| Crystal | Case | Functional | Remark | Binding energy of the solute–V_Ru pair at neighbouring sites (positive = bound) [eV] |
|---|---|---|---|---|
| amorphous Ru<sub>50</sub>Ti<sub>50</sub> with one Ru atom replaced by Au | unweighted average over sites | RPBE on r²SCAN geometries | not checked against measurements; a learned potential made the glass; some hops differ from the host atom's; sites were chosen for an easy hop of the host's atom | 0.17 |